Crystal & System & Theory & Remark & Result \\
\hline
substitutional tin (Sn_Ga) with additional fluorine near the a-HfO$_2$/a-InGaZnO$_4$ heterointerface & a-InGaZnO$_4$ side of interface 1, d = 6.2 Å & HSE06 & one site in one model; not checked against measurements & reaction energy of passivation with F$_2$ as the atomic reservoir, E$_F$ at midgap of amorphous InGaZnO$_4$ (negative if exothermic) -1.36 eV; ΔE$_{pass}$ for HF → passivated defect + 1/2 H$_2$, E$_F$ at midgap of a-InGaZnO$_4$ (negative = exothermic) 1.54 eV \\
near-interface Ge dangling bond (three O neighbours) with an extra F, GeO$_2$ on Ge(001) & a-GeO$_2$ side of interface 2, d = 3.6 Å & r2SCAN & one site in one model; a nearby site is lower; a lower state of another sort isn't counted; the site was built around H, so may be tight; a lower structure may be missing; not checked against measurements & passivation reaction energy referenced to molecular F$_2$ (E$_F$ at Ge mid-gap, negative = exothermic) -4.37 eV; energy of passivation by HF with elimination of 1/2 H$_2$ (E$_F$ midway between the Ge VBM and CBM, negative if exothermic) -1.56 eV \\